DFT results

Crystal & Space group & Functional & Remark & Result \\
\hline
tetragonal Sc$_3$Ru$_2$Au & P4/mmm & DFT (PBEsol) & - & mean density of states in a window of roughly ±0.4 eV centred on E$_F$ 0.428 states/eV per atom \\
monoclinic BaSr$_2$Cu$_3$O$_6$ & C2/m & DFT (PBEsol) & - & mean density of states in a window of roughly ±0.4 eV centred on E$_F$ 0.246 states/eV per atom; G$_{Hill}$ 66.12 GPa; E$_{Hill}$ 167.2 GPa; ω$_{max}$(Γ) of the simulation cell 489.2 cm^-1; energy relative to the composition-weighted average of SrCuO$_2$ and BaCuO$_2$ in their P4/mmm forms 12.58 meV atom⁻¹; ν$_{VRH}$ 0.264 \\
monoclinic Nb$_6$C$_3$N$_2$ & C2/m & vdW-DF2 & - & mean density of states in a window of roughly ±0.4 eV centred on E$_F$ 0.450 states/eV per atom \\
ZrPtNiZn & Imm2 & HSE12s & - & mean density of states in a window of roughly ±0.4 eV centred on E$_F$ 0.515 states/eV per atom \\
orthorhombic Ti$_3$VNiZn & Imm2 & r2SCAN+rVV10 & - & mean density of states in a window of roughly ±0.4 eV centred on E$_F$ 0.907 states/eV per atom \\
tetragonal InCoCu$_2$Sn$_8$ & I4/mmm & DFT (PBEsol) & - & mean density of states in a window of roughly ±0.4 eV centred on E$_F$ 0.540 states/eV per atom \\
hexagonal TiMo$_2$SiC$_2$ & P6$_3$/mmc & DFT-LDA & - & mean density of states in a window of roughly ±0.4 eV centred on E$_F$ 0.548 states/eV per atom \\
Sn3Si3Ge2 & Cm & DFT-LDA & - & mean density of states in a window of roughly ±0.4 eV centred on E$_F$ 0.066 states/eV per atom; energy relative to the composition-weighted average of Si$_3$Ge and Sn$_3$Ge in their C2/m forms 85.81 meV atom⁻¹ \\
tetragonal Mg$_2$Sc$_2$Cu & I4/mmm & r2SCAN+rVV10 & - & mean density of states in a window of roughly ±0.4 eV centred on E$_F$ 0.775 states/eV per atom \\
tetragonal Hf$_4$PbGeAs$_6$ & I$\bar{4}$2m & HISS & - & mean density of states in a window of roughly ±0.4 eV centred on E$_F$ 0.334 states/eV per atom; energy relative to the composition-weighted average of Hf$_2$GeAs$_3$ and Hf$_2$PbAs$_3$ in their P$\bar{4}$m2 forms 22.06 meV atom⁻¹ \\
monoclinic Ti4AlBi & C2/m & r2SCAN meta-GGA & - & mean density of states in a window of roughly ±0.4 eV centred on E$_F$ 0.817 states/eV per atom; ω$_{max}$(Γ) of the simulation cell 308.5 cm^-1 \\
triclinic Sc$_4$Ir & P$\bar{1}$ & DFT-LDA & - & mean density of states in a window of roughly ±0.4 eV centred on E$_F$ 1.163 states/eV per atom \\
orthorhombic MoCoRh$_5$Ga & Pmmm & DFT (PBEsol) & - & mean density of states in a window of roughly ±0.4 eV centred on E$_F$ 0.855 states/eV per atom; G$_{Hill}$ 138.0 GPa; E$_{Hill}$ 354.1 GPa; ω$_{max}$(Γ) of the simulation cell 255.4 cm^-1; energy relative to the composition-weighted average of MoRh$_6$Ga and MoCo$_6$Ga in their P4/mmm forms 9.740 meV atom⁻¹; ν$_{VRH}$ 0.283 \\
Ge3SbGaTe6 & R3m & r2SCAN+SOC & - & mean density of states in a window of roughly ±0.4 eV centred on E$_F$ 0.300 states/eV per atom \\
trigonal SnMo$_3$Se$_2$Te$_6$ & P3m1 & TPSS & doubtful & mean density of states in a window of roughly ±0.4 eV centred on E$_F$ 0.237 states/eV per atom \\
cubic CuPbSb & P2$_1$3 & HSE06 hybrid DFT & - & mean density of states in a window of roughly ±0.4 eV centred on E$_F$ 0.414 states/eV per atom; stiffness matrix element C11 47.07 GPa; stiffness matrix element C12 40.22 GPa; stiffness matrix element C44 -5.45 GPa; ω$_{max}$(Γ) of the simulation cell 179.0 cm^-1 \\